Computed values

r2SCAN predicts that diffusion of the pair of substitutional P and a vacancy on Ni sites along the Σ5 (210)[001] symmetric tilt grain boundary in CsCl-type NiAl (remark: not checked against measurements; the defect's lowest form includes an antisite, and might come apart) has a segregation energy from the same defect in bulk NiAl (negative if bound) of -1.73 eV.